Calculated properties

HISS predicts that an O vacancy with added S near the interface of amorphous SiO2 on amorphous InGaZnO4 (0.8 Å into the amorphous InGaZnO4 from interface 1) (remark: one site in one model; includes a wider rearrangement of the stack; an unsure charge correction; the same calculation in HSE06 missed its lab check) has a thermodynamic transition level ε(+4/+2) relative to the valence band maximum of amorphous InGaZnO₄ of 2.19 eV.

HSE06 hybrid DFT gives near-interfacial V_O defect with one Se atom added, a-Al₂O₃ on a-InGaZnO₄ (0.6 Å from interface 1 on the amorphous Al₂O₃ side) (remark: one site in one model; a metastable level; the passivant doesn't stay bonded at the defect; includes a wider rearrangement of the stack; its depth differs with its charge; this method missed its lab check) a thermodynamic transition level ε(+4/+3) relative to the valence band maximum of amorphous InGaZnO₄ of 2.18 eV.